DFT results

| Crystal | Space group | System | Functional | Remark | E_f [eV] |
|---|---|---|---|---|---|
| Zr2Ti3NbN6 (zirconium titanium niobium nitride) | Pmm2 | neutral N vacancy (site 2 of 6), 48-atom cell, from the pure elements | r²SCAN+D3(BJ)-ATM | - | 2.60 |
| ZrNiSi | Pnma | neutral P interstitial, 24-atom cell, from the pure elements | PBEsol | - | 1.23 |
| CaRhAsF | P4/nmm | neutral F vacancy, 32-atom cell, from the pure elements | SG4 | doubtful: it includes the strain energy of another functional's geometry | 5.55 |
| Zr-Zn-Ga compound Zr4ZnGa | I422 | neutral Zn self-interstitial, 24-atom cell, from the pure elements | PET-OMat-S (machine-learned potential) | - | 1.73 |